## 1T-PtS2 (P-3m1), +1% biaxial strain in the (10-10) plane
DSH results
computed lowest direct band-gap energy E_dir: 1.541 eV

## InLa5Se4 (I4/m, tetragonal)
r2SCAN results
volume: 30.0 Å³ per atom